{"formula": "SiO2 on the {0001} faces of 4H-SiC", "case": "Si dangling bond (backed by three C) with added SH (charge 0; 0.8 Å into the amorphous SiO2 from the interface at the Si face (0001) of 4H-SiC; nearest its centre are S at 0.8 Å, H at 1.3 Å and Si at 1.7 Å) in a stack", "xc": "PBEsol on HSE06 geometries", "remark": "atoms' shifts narrowly missed their lab check; one small model of the interface", "defect-induced initial-state Si 2p core-level shift for one atom 4.6 Å from the defect center [eV]": 0.10}
{"formula": "CaF2(111)", "case": "ligand transfer F* + Hacac → acac* + HF, which hands acac to a top Ca atom (originally bonded to 7 F), 1.52 nm² cell", "xc": "transition-state theory on rev-vdW-DF2//r2SCAN+rVV10", "remark": "r2SCAN+rVV10 missed its lab check on barriers; a lower path may exist; the products lie above the transition state", "log10 of the rate per empty site in s⁻¹ for gas-phase reactant at 1 Torr crossing the barrier at 150 °C": -1.0, "log10 of the rate per empty site in s⁻¹ for gas-phase reactant at 1 Torr crossing the barrier at 250 °C": -0.9, "log10 of the rate per empty site in s⁻¹ for gas-phase reactant at 1 Torr crossing the barrier at 350 °C": -0.8, "log10 of the rate coefficient in s⁻¹ for crossing the activation barrier from the adsorbed state, 150 °C": 4.6, "log10 of the rate coefficient in s⁻¹ for crossing the activation barrier from the adsorbed state, 250 °C": 6.1, "log10 of the rate coefficient in s⁻¹ for crossing the activation barrier from the adsorbed state, 350 °C": 7.1}
{"formula": "dissociation of adsorbed SiIOCH3 into adsorbed SiOCH3 and adsorbed I on the Si-terminated (021) surface of ZrSi2 (c < a < b setting)", "xc": "RPBE//rev-vdW-DF2", "remark": "not checked against measurements", "energy of reaction with all species adsorbed separately [eV]": -0.84}
{"formula": "bare α-quartz SiO2(0001) reconstructed with surface Si-O-Si bridges", "case": "gain peak (mostly the rock of CH3 bonded to N) in the infrared difference spectrum (after less before, reacting groups only, field normal to the surface, 20 cm-1 line width) of the step SiMe3(NMe2) → SiMe3* + NMe2*, 1.4 nm² cell", "xc": "r2SCAN+rVV10", "remark": "not checked against measurements; the product may have lower forms", "IR band strength gained per cell, quoted for a single line with the same peak height [km/mol]": 23}
{"formula": "(CH3)2NNH2* → CH3N(CH2)NH2* + H* on Rh(111) already carrying 3.0 × 10¹⁴ CH2CHCH2/cm²", "case": "1.01 nm² cell", "xc": "RPBE//rev-vdW-DF2", "remark": "the barrier may be too high, as the path starts above the reactants' lowest state; the layer rearranges into a higher form than its reference, and a lower one may exist; the reactant is unbound in this method, so this means little", "activation barrier relative to the adsorbed reactant [eV]": 1.20}
{"formula": "oxygen vacancy with an added hydrogen atom near the interface of Al2O3 deposited on GaN(0001)", "case": "2.7 Å into the amorphous Al2O3 from interface 1, the Ga face, (0001), of GaN against Al2O3", "xc": "HISS", "remark": "one site in one model; includes a wider rearrangement of the stack; a lower structure may be missing; the passivant doesn't stay bonded at the defect; its depth differs with its charge; not checked against measurements", "passivation energy ΔE_pass w.r.t. molecular H2 at EF − E_VBM = Eg/2 in GaN (< 0 if exothermic) [eV]": 0.48}
{"formula": "ligand-transfer intermediate in the gas-phase reaction Nb(CH3)Cl4 + Al(CH3)3 → Nb(CH3)2Cl3 + Al(CH3)2Cl", "case": "singlet, with both the old and the new bonds", "xc": "ωB97X-D3(BJ)", "relative entropy at 298 K and 1 bar (vs. separated reactants) [J/(mol K)]": -195.6, "Nb–H distance for the extra bond between the two reactants [Å]": 2.24, "Nb-H Mayer bond order (extra bond between the reactants)": 0.14, "sum of Hirshfeld charges on the atoms of the first reactant [e]": 0.04}
{"formula": "bixbyite In2O3", "case": "substitutional Fe impurity at the In site, S6-symmetric In site, charge +1, 4 unpaired electrons, no free-carrier scattering, 1e20 defects/cm³", "xc": "r2SCAN + T-matrix and Boltzmann transport", "remark": "this method missed its lab check on dopants that give free carriers; the defect's scattering is probably a little low; leaves out scattering by the defect's spin or reorientation; the change in the bonds probably reaches beyond the atoms calculated", "κL (300 K, boundary MFP 20 nm) [W/m·K]": 3.49, "κL (300 K, boundary MFP 100 nm) [W/m·K]": 5.73, "κL (300 K, boundary MFP 1000 nm) [W/m·K]": 9.61}
{"formula": "LuSi", "sg": "Cmcm", "case": "random distribution of Lu on the Si sublattice, 6.2 per 100 lattice sites, or 12% of the Si sites", "xc": "PBEsol", "remark": "many defects may have changed form on relaxing; a cell changed shape, which a film might not allow", "electronic density of states at the Fermi energy, N(EF) [states/(eV atom)]": 0.59}
{"formula": "HBr-covered tetragonal SrTiO3(001), SrO-terminated, at 5.0 HBr per nm², starting from the bare surface", "case": "removal of one surface atom as SrBr2(g), 1.21 nm² cell", "xc": "HSE06//r2SCAN+rVV10", "remark": "not checked against measurements; a rebuilt layer, which a real surface needn't reach; an upper bound", "lowest removal energy found among the sites, with any ligands supplied by the surface [eV]": 2.83}
{"formula": "Sr-doped α-PbO2-type TiO2 (1 Sr_Ti + 1 V_O per 12 f.u.)", "case": "lowest arrangement found, stress-free", "xc": "LDA", "remark": "the same calculation in r2SCAN+rVV10 missed its lab check; the rutile cell is probably only metastable; the rutile cell is partly reconstructed; the rutile cell can't hold a distortion that may lower it; the α-PbO2-type cell is partly reconstructed; these methods wrongly put other TiO2 phases below rutile; the α-PbO2-type cell's phonons weren't tested", "total-energy difference (this phase minus rutile) [meV per formula unit]": -33.3}
{"formula": "perovskite-type BaTiO3 containing 4 K on Ba sites and 4 Ta on Ti sites per 8 formula units", "case": "one quasi-random cell, stress-free", "xc": "LDA", "remark": "not checked against measurements", "E_form from 0.5 perovskite-type BaTiO3 and 0.5 perovskite-type KTaO3 [meV per formula unit]": 71.0}
{"formula": "hydroxylated monoclinic ZrO2(-111), with 2.3 terminal OH, 2.3 bridging OH and 2.3 H2O per nm²", "case": "C atom (in C2H5Zn; bonded to 2 H, C and Zn) of the adsorbed product of the step O-H* + ZnEt2 → O-ZnEt* + C2H6, coverage 0.75 per nm²", "xc": "PBEsol ΔSCF on r2SCAN+rVV10 geometries", "remark": "its lab check passed, but had no case like this; the product may have lower forms", "C 1s core ionization energy (relative to the vacuum level of the surface with no adsorbate, calibrated using one experimental peak) [eV]": 288.62}
{"formula": "the gas-phase dissociation MgCl(NEt2) → MgCl + NEt2", "xc": "CCSD(T)//ωB97X-D3(BJ)", "remark": "not checked against measurements", "dissociation energy at 0 K [eV]": 3.13}
{"formula": "α-Al2O3", "sg": "R-3c", "case": "Zn–H defect pair (Zn_Al–H_i), charge +1, spin 1/2, about C1 symmetry, nucleus: Zn with 4 O at 1.83 to 2.23 Å and 1 H at 2.03 Å, part of the defect, 2.59 Å from the atom with the most spin", "xc": "r2SCAN on HSE06 geometries", "⁶⁷Zn quadrupolar coupling constant CQ [MHz]": 45.6, "∫(ρ↑ − ρ↓) dV over the atom's Voronoi cell [electrons]": 0.018}
{"formula": "gaseous Ru(CO)(tBu-dad)", "case": "name: carbonyl(1,4-di-tert-butyl-1,4-diazabutadiene)ruthenium", "xc": "r2SCAN-D4//ωB97X-D3(BJ)", "remark": "not checked against measurements; a ground state's spin is unsure", "IE_v [eV]": 6.27, "adiabatic ionization energy (AIE) including structural rearrangement of the cation [eV]": 6.18, "vertical EA [eV]": 0.32, "adiabatic electron affinity Eea [eV]": 0.93}
{"formula": "amorphous In-Ga-Zn oxide (In:Ga:Zn = 1:4:1)", "case": "O atom (bonded to 1 In and 2 Ga at 1.83 to 2.44 Å), defect-free, quenched sample 4", "xc": "r2SCAN", "remark": "such values missed their lab check; a learned potential made the glass", "¹⁷O quadrupole coupling constant (C_Q) [MHz]": 5.86, "EFG asymmetry parameter η": 0.34}
{"formula": "Al3As4In", "sg": "P-43m", "case": "substitutional C impurity at the Al site, an ordered alloy", "xc": "r2SCAN", "Q_Bader(C), q = +1 [e]": -0.80, "Q_Bader(C), q = 0 [e]": -0.67, "Q_Bader(C), q = -1 [e]": -0.55, "Q_Bader(C), q = -2 [e]": -1.15}
{"formula": "solid Ti(C16H29Si)(C7H7) (C16H29Si has SMILES Cc1c(C(C)C)c(C(C)C)c(C)[c-]1[Si](C)(C)C, C7H7 has SMILES C1=CC=C[CH-]C=C1)", "case": "molecular crystal, space group Cmce, 4 formula units per primitive cell, hypothetical packing copied from the Zr analogue", "xc": "rev-vdW-DF2", "remark": "this method missed its lab check on differences between like compounds; this functional's sublimation energies depend on the pseudopotentials", "magnitude of the static lattice energy (vibrations neglected) [kJ mol⁻¹]": 136.0, "latent heat of sublimation at 298 K, estimated by subtracting 2RT from the static energy [kJ mol⁻¹]": 131.1, "intermolecular cohesive energy (molecules fixed in their crystal conformation) [kJ mol⁻¹]": 141.9, "molecular relaxation energy (gas-phase minimum minus isolated molecule at its crystal geometry) [kJ mol⁻¹]": -5.8}
{"formula": "NZr", "sg": "Fm-3m", "case": "substitutional Cd impurity at the Zr site", "xc": "PBEsol on r2SCAN geometries", "remark": "not checked against measurements", "defect formation energy of dissolved Cd, chemical potentials fixed by bulk Cd and bulk Zr [eV]": 5.01}
{"formula": "single Br-for-Mo substitution 1.7 Å deep in the Si-terminated (10-11) slab of hexagonal MoSi2", "case": "Br relaxes off the site", "xc": "rev-vdW-DF2", "remark": "a host atom moved far off its site; metastable, as a structure with a displaced host atom lies lower", "Br height above the topmost atoms of the clean surface [Å]": 0.34, "distance of Br from the ideal lattice position [Å]": 2.36, "d_min(Br–Si) [Å]": 2.61, "d_min(Br–Mo) [Å]": 2.66, "net charge on bromine (Bader partitioning) [e]": -0.50, "Δr_max (host atoms) [Å]": 1.46}
{"formula": "AlSc", "sg": "Pm-3m", "case": "substitutional Au impurity at the Al site", "xc": "r2SCAN", "partial charge on gold from Bader analysis [e]": -2.04, "Au magnetic moment [μ_B]": 0, "relaxation volume ΔV_rel [Å³]": 3.7, "minimum Au-Sc distance [Å]": 2.70, "minimum Au-Al distance [Å]": 3.11}
{"formula": "zinc-blende SeZn", "case": "substitutional As impurity at the Zn site, charge +1, no free-carrier scattering, 1e20 defects/cm³", "xc": "HSE06 (partly with r2SCAN force constants) + T-matrix and Boltzmann transport", "remark": "the same calculation in r2SCAN missed its lab check on dopants that give free carriers; from a small supercell, whose images affect the defect strongly", "mean inverse phonon lifetime at 0.5 THz from the defect mass difference alone [ns⁻¹]": 0.00041, "mean inverse phonon lifetime at 1 THz from the defect mass difference alone [ns⁻¹]": 0.0098, "mean inverse phonon lifetime at 1.5 THz from the defect mass difference alone [ns⁻¹]": 0.11, "mean inverse phonon lifetime at 2 THz from the defect mass difference alone [ns⁻¹]": 0.87, "mean inverse phonon lifetime at 3 THz from the defect mass difference alone [ns⁻¹]": 1.0}
{"formula": "single-layer PtS2 stacked on polar single-layer CuBiP2S6", "case": "√3×√3 on 1×1 cells, rotated by 30°, the polar layer strained to fit, the polar layer's dipole away from PtS2, which lies on its side without the Cu", "xc": "r2SCAN+rVV10", "remark": "not checked against measurements", "E_CBM(PtS2) − E_vac(below the polar layer) [eV]": -4.188}